Calculated properties

Q: What does DD-r²SCAN give for the As_Si-Hf_Si associate in α-quartz O2Si (most favourable atomic arrangement for each defect charge) (remark: not checked against measurements)?
A: The lowest of the three principal elastic dipole components, charge +1, Fermi level pinned to the VBM (positive = lattice dilation) is -2.2 eV, the second-largest principal value of the elastic dipole tensor Pij at q = +1 with the Fermi level at the valence band edge (positive sign for expansion) is 4.5 eV and the maximum eigenvalue of the elastic dipole tensor Pij for q = +1 and EF = E_VBM (positive = expansive) is 9.7 eV.

Task: estimate the r²SCAN+rVV10//rev-vdW-DF2 result for Ni(iPr-amd)2* → Ni(CH3CH(CH2)NC(CH3)NCH(CH3)CH3)(iPr-amd)* + H* on Al/Ni-terminated NiAl(110) precovered with 2.4 CH3 per 100 Å² (1.64 nm² cell, iPr-amd: N,N'-diisopropylacetamidinate) (remark: the same calculation in rev-vdW-DF2 missed its lab check on clean surfaces' barriers; any barrier to entering the layer is left out; DFT didn't follow the whole path).
Answer: TS energy vs. gas-phase reactant -1.48 eV

Task: estimate the DFT-r2SCAN result for an In atom (bonded to 6 O; 3.90 Å from the defect) at an O vacancy holding one H (charge -1; as H on metal; the missing O was bonded to 1 In and 2 Zn; nearest metals Zn at 1.9 Å, Zn at 2.0 Å, In at 2.4 Å, In at 2.7 Å and Zn at 2.8 Å) in amorphous In-Ga-Zn oxide (In:Ga:Zn = 5:1:6) (remark: not checked against measurements; a learned potential made the glass; metals trap two of the electrons, and in HSE06 such forms are almost never as stable as charge +1; without the cell's charged background, about 0.2 eV higher per unit of positive charge; with the core hole its sign may differ).
Answer: initial-state ΔBE(In 1s) vs. the In mean in the defect-free film -0.45 eV and defect-induced initial-state shift in the In 1s binding energy of the same atom -0.06 eV

Q: What does CCSD(T)//ωB97X-D3(BJ) give for the gas-phase reaction SiH2INH2 + NH3 → SiH2(NH2)2 + HI (remark: the same calculation in ωB97M-V missed its lab check on activation energies; a lower saddle may exist; its basis overbinds saddles with such heavy atoms, so the barrier is probably too low)?
A: The TS enthalpy at 298 K relative to separated reactants (singlet pathway, step 1 of 2) is 38.5 kJ mol⁻¹.

Task: estimate the DFT-PBEsol result for antisite disorder in Zr4Al3 [P6/mmm] (long-range order parameter 0.75, where 1 is ordered and 0 random).
Answer: root mean square deviation (RMSD) of atomic positions from the lattice sites 0.15 angstrom and maximum principal strain relative to the perfect crystal at equal volume, in any cell, ±2 percentage points 0.7 %

Q: What does DFT-r2SCAN give for an O atom (neighbours In at 2.13 Å (which has 5 O), In at 2.16 Å (5 O), In at 2.18 Å (6 O), In at 2.28 Å (5 O); 2.53 Å from the defect) at an O vacancy holding one H (charge +1; as H on metal; the missing O was bonded to 4 In; nearest metals In at 2.0 Å, In at 2.1 Å, In at 2.2 Å, In at 2.9 Å and In at 3.5 Å) in amorphous In2O3 (remark: not checked against measurements; a learned potential made the glass; without the cell's charged background, about 0.2 eV higher per unit of positive charge; with the core hole its sign may differ)?
A: The initial-state ΔBE(O 1s) vs. the O mean in the defect-free film is 0.37 eV and the defect-induced initial-state shift in the O 1s binding energy of the same atom is 0.33 eV.

Task: estimate the rev-vdW-DF2 result for the reaction Al(N(CH3)2)I* → AlI* + N(CH3)2* on Al/Cu-terminated η2-CuAl(001) (axes b < c < a) (remark: a lower path, on which other bonds change too, may exist).
Answer: d(Al–N) at the transition state for the bond being cleaved 3.27 angstrom, magnitude of the imaginary frequency at the transition state in the rigid-slab approximation 106 cm-1 and ZPVE correction to the forward barrier height -0.07 eV

Q: What does rev-vdW-DF2 give for Co/Si-terminated CoSi(100) with one Co atom 0.1 Å below the surface replaced by Sc (scandium relaxes away from the ideal site) (remark: this method missed its lab check on pure metals; the clean slab may be magnetic)?
A: The substitution energy of Sc for Co relative to solid Sc and ferromagnetic bulk Co is -0.38 eV.

Q: What does LAK on r²SCAN geometries give for a Zn atom (bonded to 4 O; 3.18 Å from the defect) at interstitial H (charge -1; as a hydroxyl; nearest metals Zn at 2.5 Å, Zn at 2.6 Å, Zn at 2.7 Å, Zn at 2.8 Å and Zn at 2.9 Å) in amorphous In-Zn-O with In:Zn = 1:2 (remark: such values missed their lab check; a learned potential made the glass; it may ionize in a larger cell; metals trap two of the electrons, and in HSE06 such forms are almost never as stable as charge +1; includes a lasting rearrangement of the glass)?
A: The ⁶⁷Zn quadrupolar coupling constant C_Q is -3.9 MHz.

Task: estimate the DFT-HSE06 result for Re_Si in zincblende Si0.5Ge0.5 (an ordered alloy, charge 0, spin 1/2, about D2d symmetry).
Answer: total spin-up minus spin-down population of the Ge atoms -0.04 electrons, total spin-up minus spin-down population of the Re atoms 0.95 electrons and total spin-up minus spin-down population of the Si atoms 0.10 electrons

Q: What does DFT-HSE06 give for F on N's site next to Mn on Ga's site in wurtzite GaN [P63mc] (charge +1, spin 5/2, about Cs symmetry, nucleus: N with 3 Ga at 1.90 to 1.92 Å and 1 Mn at 2.03 Å, 2.03 Å from the atom with the most spin)?
A: The ¹⁴N isotropic hyperfine coupling constant is 0.69 MHz, the ¹⁴N dipolar HFCC A_dip (A∥ = A_iso + 2A_dip) is 0.29 MHz, the ¹⁴N NQCC is -1.35 MHz, the electric field gradient asymmetry parameter is 0.10, the Voronoi spin population of the atom is 0.062 electrons and the integrated s spin density inside the atomic PAW sphere is 0.001 electrons.

Q: What does optB88-vdW//rev-vdW-DF2 give for the reaction NiCp2(g) + 10 NH3(g) → Ni(s) + 10 HCN(g) + 15 H2(g) (remark: this method missed its lab check, putting depositions too far uphill)?
A: The ZPE-uncorrected reaction energy (electronic energies only) is 18.10 eV, the Gibbs free energy of reaction at 200 °C and 1 bar partial pressure of each gas is 5.70 eV, the Gibbs free energy of reaction at 300 °C and 1 bar partial pressure of each gas is 3.84 eV and the Gibbs free energy of reaction at 400 °C and 1 bar partial pressure of each gas is 1.93 eV.

Q: What does PBEsol on HSE06 geometries give for Au_Ga in zincblende AsGa [F-43m, #216] (charge 0, spin 1, about C3v symmetry, nucleus: Au with 4 As at 2.47 to 2.53 Å, part of the defect and with the most spin) (remark: the ground state is unsure; sensitive to the k-mesh)?
A: The Voronoi spin population of the atom is 0.266 electrons.

Task: estimate the DFT-r2SCAN result for Se on O's site in monoclinic ZrO2 [P21/c] (on the O site with 3 Zr neighbours at a mean 2.09 Å, net spin 1 μB at charge +3 and 0 μB at charge +2) (remark: it has rearranged away from the named sites; one charge is never the lowest (negative U)).
Answer: ΔQ (+3/+2) 2.11 amu^½ Å and largest atomic displacement between the +3 and +2 charge states 0.21 angstrom

Q: What does DFT-r2SCAN give for a Ga dangling bond back-bonded to three N atoms near the HfO2/GaN(0001) interface (0.7 Å into the GaN from interface 1, the Ga face, (0001), of GaN against HfO2, total charge 0, reaction: Ga-H + H2O → Ga-OH + H2) (remark: one path at one site in one model; only H's modes are counted, with one too many at the saddle; not checked against measurements)?
A: The zero-point energy correction to the forward activation energy, with hydrogen is -0.125 eV, the zero-point vibrational energy (ZPVE) correction to the forward barrier height, deuterium case is -0.088 eV, the zero-point correction to the reverse barrier with hydrogen is -0.020 eV, the zero-point shift of the backward barrier, ²H is -0.014 eV, the ZPE correction to the reaction energy (H) is -0.105 eV and the ΔE_ZPE (reaction, D) is -0.074 eV.

Q: What does r²SCAN+rVV10 give for monoclinic (P21/c) Hf0.5Zr0.5O2 with La on 6.25% of the cation sites and Cl on 3.12% of the anion sites (stress-free, one quasi-random Hf15Zr15La2O62Cl2 cell)?
A: The average QTAIM atomic charge of La is 2.15 e, the average QTAIM atomic charge of Hf is 2.71 e, the average QTAIM atomic charge of Zr is 2.67 e, the average QTAIM atomic charge of O is -1.35 e and the average QTAIM atomic charge of Cl is -0.70 e.

Task: estimate the PBEsol ΔSCF on HSE06 geometries result for an O atom (bonded to 2 Si at 1.62 Å with an angle of 148°; 3.3 Å from the defect's centre; 2.5 Å into the amorphous SiO2 from the Si0.75Ge0.25/SiO2 interface at the channel's upper face) at a Si dangling bond (backed by one Ge, one O and one Si) with added NH2 (charge 0; 0.3 Å into the amorphous SiO2 from the Si0.75Ge0.25/SiO2 interface at the channel's upper face) in a stack of HfO2/SiO2 dielectric stack on the (001) surface of Si0.75Ge0.25 constrained in plane to the Si lattice constant (remark: atoms' shifts narrowly missed their lab check; one small model of the interface; the alloy is an ordered stand-in).
Answer: O 1s binding energy shift with respect to the same atom without the defect 0.11 eV, initial-state term of ΔEB(O 1s) relative to the same atom in the defect-free model 0.17 eV and core-hole screening contribution to the O 1s shift with respect to the same atom in the absence of the defect -0.06 eV

Task: estimate the ωB97M-V/C-PCM//B3LYP-D4 result for aqueous-phase Al–N bond scission in the AlN cluster model Al(OH)2(H2O)-NHAl(OH)2(H2O) by CH3COOH (3 additional explicit water molecules, 1 M etchant, pathway in which the metal first binds the incoming group) (remark: this method missed its lab check; includes the metal's uptake of water; the metal may hold too few waters; forms with a further bridge, which can be much lower, were left out).
Answer: Gibbs free energy of the reactant complex relative to the separated reactants at 25 °C -22.3 kJ mol⁻¹, Gibbs free energy of the first transition state (Al-O bond formation and H transfer) relative to the separated reactants at 25 °C -8.3 kJ mol⁻¹, Gibbs free energy change from the separated reactants to the bond-intact intermediate bearing a new non-water ligand on the metal center at 25 °C -37.5 kJ mol⁻¹ and relative Gibbs energy of the post-reaction complex (25 °C, separated reactants as zero) -80.4 kJ mol⁻¹

Task: estimate the HSE06 ΔSCF on r²SCAN geometries result for an In atom (with a share of the trapped electrons; neighbours O at 2.14, 2.15, 2.18 and 2.32 Å; nearest metal Ga at 2.59 Å; 2.27 Å from the defect) at an O vacancy holding one H (charge -1; as H on metal; the missing O was bonded to 2 In, 1 Ga and 1 Zn; nearest metals Zn at 2.0 Å, Ga at 2.1 Å, In at 2.3 Å, In at 2.5 Å and In at 3.2 Å) in amorphous mixed oxide of indium, gallium and zinc in the atomic proportions 3:1:1 (remark: not checked against measurements; a learned potential made the glass; it may ionize in a larger cell; metals trap two of the electrons, and in HSE06 such forms are almost never as stable as charge +1; without the cell's charged background, about 0.2 eV higher per unit of positive charge).
Answer: ΔEB(In 3d) with respect to the pristine-film In average -0.66 eV

Q: What does transition-state theory on RPBE//r²SCAN+rVV10 give for the etch step NF3(g) → F (on 1 Zn) + NF2 (on 1 S) (NF3 breaking its N-F bond) on clean zincblende ZnS(110) (periodic surface cell, 1.22 nm² in area) (remark: not checked against measurements)?
A: The log10 of the gas-surface reaction rate per open site in s⁻¹ at 1 Torr and 25 °C, gas phase as the initial state is -9.8, the log10 of the gas-surface reaction rate per open site in s⁻¹ at 1 Torr and 250 °C, gas phase as the initial state is -4.9 and the log10 of the gas-surface reaction rate per open site in s⁻¹ at 1 Torr and 600 °C, gas phase as the initial state is -2.0.

Task: estimate the RPBE//rev-vdW-DF2 result for the reaction Si2Cl6* → SiCl2SiCl3* + Cl* on Si-terminated C54-TiSi2(111) precovered with 13.2 F per nm² (1.36 nm² cell) (remark: the layer has a lower arrangement that the search missed; the surface itself rearranges; counts from the reactant's rearranged layer; the top may be too high, as its layer is in a higher form than the reactant's; the search may have missed a lower arrangement of the layer; may include a further rebuilding of the surface; the layer is metastable; the barrier may be too low, as DFT didn't follow the whole path).
Answer: TS energy vs. gas-phase reactant 1.86 eV

Task: estimate the HSE06 on r²SCAN geometries result for a Ga atom (bonded to 4 O; 3.12 Å from the defect) at interstitial H (charge -1; as a hydroxyl; nearest metals Zn at 2.4 Å, Zn at 2.4 Å, Zn at 2.5 Å, Ga at 2.6 Å and Zn at 2.8 Å) in amorphous Ga-Zn-O with Ga:Zn = 1:5 (remark: such values missed their lab check; a learned potential made the glass; metals trap two of the electrons, and in HSE06 such forms are almost never as stable as charge +1).
Answer: C_Q(⁷¹Ga) -12.5 MHz

Q: What does HSE06 ΔSCF on r²SCAN geometries give for an In atom (with a share of the trapped electrons; neighbours O at 2.14, 2.22 and 2.27 Å; nearest metal Ga at 3.00 Å; 1.71 Å from the defect) at an O vacancy holding one H (charge -1; as H on metal; the missing O was bonded to 2 In, 1 Ga and 1 Zn; nearest metals In at 1.7 Å, Ga at 2.0 Å, In at 2.4 Å, Zn at 2.7 Å and Zn at 3.4 Å) in InGaZnO4 in a low-density amorphous state at 4.75 g/cm³ (remark: not checked against measurements; a learned potential made the glass; it may ionize in a larger cell; metals trap two of the electrons, and in HSE06 such forms are almost never as stable as charge +1; without the cell's charged background, about 0.2 eV higher per unit of positive charge)?
A: The ΔEB(In 3d) with respect to the pristine-film In average is -0.50 eV.

Task: estimate the LAK on r²SCAN geometries result for a Ga atom (bonded to 5 O; 3.25 Å from the defect) at interstitial H (charge -1; as H on metal; nearest metals Ga at 1.5 Å, Ga at 2.5 Å, Ga at 2.8 Å, Ga at 3.0 Å and Ga at 3.2 Å) in amorphous Ga2O3 (a-Ga2O3) (remark: such values missed their lab check; a learned potential made the glass; usually not the lowest form at this charge; includes a lasting rearrangement of the glass).
Answer: C_Q(⁷¹Ga) 17.8 MHz